the gas-phase dissociative electron attachment e⁻ + InCl2(OSiH3) → InCl(OSiH3) + Cl⁻ by ωB97M-V//ωB97X-D3(BJ) (remark: not checked against measurements) => thermochemical threshold energy at 0 K 0.12 eV
gas-phase EI fragmentation pathway SeO(OH)₂ + e⁻ → Se(OH)₂ + O⁺ + 2e⁻ by ωB97M-V//ωB97X-D3(BJ) (remark: not checked against measurements) => thermochemical threshold energy at 0 K 17.82 eV
gas-phase ion-pair formation e⁻ + Hf(MeCp)Me → HfMe⁺ + MeCp⁻ + e⁻ by r²SCAN-D4//ωB97X-D3(BJ) (remark: not checked against measurements) => thermochemical threshold energy at 0 K 9.08 eV
gas-phase dissociative ionization e⁻ + SnH2(py) → SnH2⁺ (as loosely held pieces) + pyridine + 2 e⁻, py: pyridine by ωB97M-V//ωB97X-D3(BJ) (remark: not checked against measurements) => thermochemical threshold energy at 0 K 8.62 eV
gas-phase dissociative ionization e⁻ + InMeBr2 → InMeBr⁺ + Br + 2 e⁻ by PBE0-D3(BJ)//ωB97X-D3(BJ) (remark: not checked against measurements) => thermochemical threshold energy at 0 K 10.22 eV
dissociative electron attachment to gas-phase CHF₂Br yielding Br⁻ and CHF₂ by r²SCAN-D4//ωB97X-D3(BJ) (remark: not checked against measurements) => thermochemical threshold energy at 0 K -0.44 eV
gas-phase ion-pair formation e⁻ + ZrCl3(OMe) → ZrCl2(OMe)⁺ + Cl⁻ + e⁻ by r²SCAN-D4//ωB97X-D3(BJ) (remark: not checked against measurements) => thermochemical threshold energy at 0 K 8.53 eV
gas-phase dissociative ionization e⁻ + SiH3(OtBu) → SiH3⁺ + OtBu + 2 e⁻ by r²SCAN-D4//ωB97X-D3(BJ) (remark: not checked against measurements) => thermochemical threshold energy at 0 K 12.74 eV
gas-phase dissociative electron attachment e⁻ + Se(OH)(OEt) → Se(OEt) + OH⁻ by B2GP-PLYP-D3(BJ)//ωB97X-D3(BJ) (remark: not checked against measurements) => thermochemical threshold energy at 0 K 1.07 eV
gas-phase ion-pair formation e⁻ + ZrCl2(OEt) → ZrCl2⁻ + OEt⁺ (rearranged) + e⁻ by r²SCAN-D4//ωB97X-D3(BJ) (remark: not checked against measurements) => thermochemical threshold energy at 0 K 10.20 eV
the gas-phase dissociative ionization e⁻ + V(SH)4 → V(SH)3⁺ + SH + 2 e⁻ by B2GP-PLYP-D3(BJ)//ωB97X-D3(BJ) (remark: not checked against measurements; spin-contaminated) => thermochemical threshold energy at 0 K 11.14 eV
gas-phase dissociative electron attachment e⁻ + AlH2(NMe2) → AlH(NMe2)⁻ + H by r²SCAN-D4//ωB97X-D3(BJ) (remark: not checked against measurements) => thermochemical threshold energy at 0 K 2.55 eV